Computed values

When cyclo[CH₂CH₂CH₂CH₂CH](ads) on NiAl(100), Al-terminated is calculated with rev-vdW-DF2, the d_min(C–Al), adsorbate C to surface Al is 2.03 Å and the maximum C–C bond distance in the adsorbate is 1.55 Å. When adsorbed CHNH₂ on Al-terminated Ni₂Al₃(101̄1) is calculated with rev-vdW-DF2, the d_min(C–Al), adsorbate C to surface Al is 2.03 Å, the d_min(N–Al), adsorbate N to surface Al is 2.08 Å, the adsorbate C–H bond length is 1.10 Å, the adsorbate C–N bond length is 1.53 Å and the adsorbate N–H bond length is 1.03 Å.